Calculated properties

Q: What does GGA-PBEsol give for a (0001) film of Co (about 12 Å thick, with Ru for the outermost Co)?
A: The WF is 5.33 eV.

Q: What does GGA-PBEsol give for Cd at the Sc position (site 1 of 2) in ordered ScTa0.5Nb0.5O4 [P2] (1/4 substitution)?
A: The total magnetic moment per cell is 0.999 μ_B and the largest atomic spin magnetic moment is 0.155 μ_B.

Q: What does PET-OMat-S (machine-learned potential) give for the (110) surface of YAl2N3 [Cmc21] (5.0 Å film)?
A: The surface energy is 1.50 J/m².

Task: estimate the GGA-PBEsol result for the (100) surface plane of ordered In0.8Al0.2P0.4As0.6 [I-4m2] (6.3 Å thick film).
Answer: EA 4.73 eV

Q: What does r²SCAN give for the (100) surface plane of Al3Co2 [C2/m] (7.4 Å thick film) (remark: doubtful: it includes the strain energy of another functional's geometry)?
A: The surface energy is 1.11 J/m².

Task: estimate the GGA-PBEsol result for the (11-20) surface plane of AgCo [P-6m2] (6.7 Å thick film).
Answer: surface energy 1.31 J/m²

Task: estimate the r²SCAN result for CrB-type calcium monosilicide (remark: doubtful).
Answer: average electron speed at the Fermi level 3.606 10⁵ m/s

Q: What does GGA-PBE give for BaPbRuSnO6 [I-4]?
A: The net magnetic moment μ is 0.20 Bohr magnetons per atom.

Task: estimate the PET-OMat-S (machine-learned potential) result for a neutral Pt self-interstitial in PtTe [R-3m] (tellurium-rich, 28 atoms/cell).
Answer: E_form 1.41 eV

Task: estimate the GGA-PBE result for the (110) surface plane of orthorhombic tridymite (silica) [C2221] (4.4 Å thick film).
Answer: valence band maximum below the vacuum level 8.32 eV
As measured, SiO2 (amorphous) has an ionisation energy of 9.4 eV.

Task: estimate the LDA (VWN) result for Nb4Zn2AgAl6Si3 [Pmm2].
Answer: N(E) within ~0.4 eV of EF 0.360 states/eV per atom

Q: What does r2SCAN+D4 give for the (010) surface plane of ordered Ga0.5Al0.5As0.5P0.5 [Cm] (17.7 Å thick film)?
A: The valence band maximum below the vacuum level is 5.55 eV.